The reaction Si-C + CH3OH → Si-OCH3 + H-C of one molecule with one Si-C bond in organosilicate glass (SiCOH) with CH2 as a quarter of its bridges (modelled as Si32C16O48H32) (at one 1.86 Å bond picked as typical, with the attacked Si bonded to 2 O and 2 C, and the leaving C to 2 H and 2 Si at angles of 108°, 110° and 118° to the bond) was studied in rev-vdW-DF2 on r2SCAN+rVV10 geometries (remark: barely checked against measurements; the glass is a bond-switching model; probably about 0.2 eV too low, to judge by coupled cluster on molecules), where its transition-state energy (relative to the free gas and the empty glass) equals 1.73 eV and its activation barrier (from the molecule's lowest state beside the bond) equals 2.35 eV.
Within PBE0-D3(BJ) on r2SCAN+rVV10 geometries, the reaction Si-Si + HCl → Si-Cl + H-Si of one molecule with one Si-Si bond in amorphous H12Si108 (a-Si:H, 10 at.% H) (at one 2.41 Å bond picked as typical, with the attacked Si bonded to 4 Si, and the leaving Si to 4 Si at angles of 90°, 107° and 118° to the bond) (remark: barely checked against measurements; a learned potential made the glass; other bonds change too; some cells of the glass have a lower form; probably about 0.2 eV too low, to judge by coupled cluster on molecules; the highest of 2 saddles) is found to have a transition-state energy (relative to the free gas and the empty glass) of 0.49 eV.
The reaction Si-H + H2 → Si-H + H2 of one molecule with one Si-H bond in amorphous silicon nitride with excess silicon and 13 at.% incorporated H (SiN:H, simulated as Si52N56H16) (lowest found in a search over such bonds) was studied in rev-vdW-DF2 on r2SCAN+rVV10 geometries (remark: barely checked against measurements; the glass is a bond-switching model; probably about 0.2 eV too low, to judge by coupled cluster on molecules), where its transition-state energy (relative to the free gas and the empty glass) equals 1.83 eV.
Within r2SCAN on r2SCAN+rVV10 geometries, the reaction S-S + HBr → S-Br + H-S of one molecule with one S-S bond in GeS2 glass (at one 2.06 Å bond picked as typical, with the attacked S bonded to 1 S and 1 Ge, and the leaving S to 1 S and 1 Ge at an angle of 94° to the bond) (remark: barely checked against measurements; a learned potential made the glass; probably about 0.2 eV too low, to judge by coupled cluster on molecules) is found to have a transition-state energy (relative to the free gas and the empty glass) of 1.47 eV and an activation barrier (from the molecule's lowest state beside the bond) of 1.62 eV.